CrRu6Pd2 (space group Immm) was studied in MS-B86bl (remark: doubtful: it includes the strain energy of another functional's geometry), where its energy of mixing from CrRu8 and CrPd8 in the I4/mmm structure equals 46.37 meV/atom.